Calculated properties

According to transition-state theory on HSE06-D3(BJ)//r2SCAN+rVV10, tricarbonyl(trimethylenemethane)ruthenium adsorbed on α-cristobalite SiO2(101) surface with 4.9 Cl atoms per nm² (1.63 nm² periodic slab, gas held at 10 Pa) (remark: not checked against measurements) has a log₁₀ of the equilibrium fractional surface coverage of the undissociated molecule at 250 °C, reactions excluded of -9.3.